Tricarbonyl(cycloheptatriene)molybdenum adsorbed on a full inhibitor layer of (dimethylamino)trimethylsilane (bound by SiMe3(NMe2) → SiC5H14N* + ½ H2; 2.0 per nm²) on bare (110) face of tungsten (1.48 nm² surface unit cell) was studied in r²SCAN+rVV10 (remark: not checked against measurements), where its molecular adsorption energy (negative if bound) equals -0.64 eV.

Within r²SCAN+rVV10, tricarbonyl(trimethylenemethane)ruthenium adsorbed on a full inhibitor layer of butanethiol (bound by BuSH → C4H9S* + ½ H2; 5.7 per nm²) on bare (0001) face of ruthenium (1.57 nm² surface unit cell) (remark: not checked against measurements) is found to have a molecular adsorption energy (negative if bound) of -0.40 eV.

Within HSE06-D3(BJ)//r²SCAN+rVV10, MoF6 adsorbed on a full inhibitor layer of bis(dimethylamino)dimethylsilane (bound by SiMe2(NMe2)2 + H* → SiC4H12N* + C2H7N; 2.1 per nm²), less one molecule per cell, on OH-terminated amorphous SiO2 (4.1 OH nm⁻²) (1.45 nm² surface unit cell) (remark: not checked against measurements; its electronic state is in doubt; one patch of a glass that a learned potential made; the reference layer relaxed to a lower form; the slab has a lower form) is found to have a molecular adsorption energy (negative if bound) of -0.40 eV.

Within HSE06-D3(BJ)//r²SCAN+rVV10, bis(ethylcyclopentadienyl)ruthenium adsorbed on a full inhibitor layer of pivalic acid (bound by tBuCOOH + NH2* → C5H9O2* + NH3; 3.4 per nm²) on NH2/NH-terminated amorphous Si3N4 (4.3 NH2/nm², 4.3 NH/nm²) (1.16 nm² surface unit cell) (remark: not checked against measurements; one patch of a glass that a learned potential made; the slab has a lower form) is found to have a molecular adsorption energy (negative if bound) of -0.64 eV.

Within optB88-vdW//r²SCAN+rVV10, tricarbonyl(trimethylenemethane)ruthenium adsorbed on a full inhibitor layer of butylamine (bound by BuNH2 → C4H10N* + ½ H2; 5.6 per nm²) on clean (100) surface of TiN (1.78 nm² surface unit cell) (remark: not checked against measurements; its electronic state is in doubt) is found to have a molecular adsorption energy (negative if bound) of -0.40 eV.

Within optB88-vdW//r²SCAN+rVV10, MoF6 adsorbed on a full inhibitor layer of ethanol (bound by EtOH + OH* → C2H5O* + H2O; 5.4 per nm²) on OH-terminated amorphous Al2O3 (7.2 OH nm⁻²) (1.11 nm² surface unit cell) (remark: not checked against measurements; one patch of a glass that a learned potential made; the adsorbed precursor has a lower state, perhaps behind a barrier; the slab has a lower form) is found to have a molecular adsorption energy (negative if bound) of -0.62 eV.